Compound  Symmetry  Method  Effective mass of electrons [m_e]
Ga3AlN4  #8  DFT (r2SCAN)  0.22